DFT results

## CsCl-type cobalt monosilicide [No. 221]
r²SCAN results
V/N: 11 Å^3/atom

## GaNbO2Se2 [No. 65]
GGA-PBEsol results
formation enthalpy: -1.2 eV per atom

## MoSi7C8 [No. 160], +1% uniaxial strain along [0001], other dimensions held
r²SCAN results
mean nearest-neighbour distance: 1.899 Å
shortest Mo–neighbor distance in the first coordination shell: 2.015 Å
distance from Mo to its farthest first-shell neighbor: 2.131 Å

## In2TeS [No. 166]
PBEsol+D3(BJ) results
DOS within ~0.2 eV of E_F: 0.516 states/eV per atom
avg. Fermi velocity v_F: 6.901 10⁵ m/s

## iron monoselenide (FeSe) [No. 67], +1.5% biaxial strain in the (001) plane
rev-vdW-DF2 results
DOS within ~0.4 eV of E_F: 0.651 states/eV per atom
highest spin magnetic moment among all atomic sites: 1.446 Bohr magnetons
E(ε) − E(0): 2.530 meV atom⁻¹
half-trace of the in-plane stress tensor (compression negative): 1.461 GPa

## CTiO4 [No. 65]
MACE-MPA-0 (machine-learned potential) results
remark: without LO-TO splitting
highest optical phonon frequency at Γ: 823 1/cm

## LiSr2Ge3 [No. 58], -3% uniaxial strain along [010], other dimensions held
GGA-PBEsol results
DOS within ~0.4 eV of E_F: 0.249 states/eV per atom
E(ε) − E(0): 6.345 meV atom⁻¹
uniaxial stress σ (positive in tension): -2.885 GPa

## InGaSeTe [No. 8]
PBE+D3(BJ) results
formation enthalpy: -0.4 eV per atom